Simulation summary

Rh6PdPt (C2/m) was studied in DFT-r2SCAN, where its EFG Vzz (Pt) equals -2.30 ×10²¹ V/m² and its EFG asymmetry parameter η at the Pt site equals 0.36.
Within HSE06 with spin–orbit coupling, 2-manganese tetraphosphide is found to have an electrical conductivity per relaxation time σ/τ of the undoped material in its most conductive direction at 900 K of 0.0012 ×10¹⁸ per Ω m s, an undoped σ/τ along the second-best conducting axis at 900 K of 0.0010 ×10¹⁸ per Ω m s and an undoped electrical conductivity over relaxation time along the third principal axis at 900 K of 0.00050 ×10¹⁸ per Ω m s.
A neutral Hf vacancy defect (VHf) in Hf2TiO6 (P4_2/mnm) (Hf-rich chemical potentials) was studied in DFT-r2SCAN, where its unrelaxed formation energy E_f equals 18.95 eV and its net moment change equals 2 μ_B.
Within r2SCAN with spin–orbit coupling, Mn2Zn6Ga (Fmmm) is found to have a magnetic anisotropy constant K of 0.015 MJ/m³ and an anisotropy energy E_ani of 0.0058 meV per magnetic atom.
197Au Mössbauer spectroscopy of SrAuAs (P6_3/mmc) was studied in DFT-r2SCAN, where its QS(Au) equals 4.82 mm/s, its EFG Vzz (Au) equals 45.4 ×10²¹ V/m² and its EFG asymmetry parameter η at the Au site equals 0.00.
Li2PaSnSe4 (P2/m) was studied in DFT-r2SCAN, where its E_f equals -1.25 eV/atom.
Within r2SCAN with spin–orbit coupling, Y2TiGe2 (P4/mbm) is found to have a Ti orbital magnetic moment (spin quantization axis along c) of -0.035 μ_B and a local orbital moment on Ti for spin quantisation along the a axis of -0.037 μ_B.
Within DFT-r2SCAN, Nb2Pt3S8 (Pbam) is found to have a polaron-renormalized hole effective mass of 1.5 m_0.
Ba6AgP (P-31c) was studied in DFT-r2SCAN, where its electronic density of states at the Fermi level N(EF) equals 0.65 per eV per atom.
Ti2O(PO4)2 (P-1) (at 300 kelvin) was studied in DFT-r2SCAN, where its lattice thermal conductivity (kL) equals 3.2 W m-1 K-1, its lattice thermal conductivity κ_pure of isotopically pure material equals 3.2 W m-1 K-1, its lattice thermal conductivity at a grain size of 100 nm equals 2.6 W m-1 K-1, its lattice thermal diffusivity (D_lat) equals 1.8 mm²/s and its anharmonic phonon line width in % of frequency (heat-capacity-weighted average) equals 2.0.
Co5Ni2Pt (Pmmn) was studied in r2SCAN with spin–orbit coupling, where its Ni orbital magnetic moment (spin quantization axis along c) equals 0.025 μ_B, its Pt orbital magnetic moment (spin quantization axis along c) equals 0.106 μ_B and its local orbital moment on Pt for spin quantisation along the a axis equals 0.108 μ_B.
MgTiIrGa (F-43m) was studied in HSE06 with spin–orbit coupling, where its ratio of electrical conductivity to relaxation time at 900 K without doping equals 0.0026 ×10¹⁸ per Ω m s.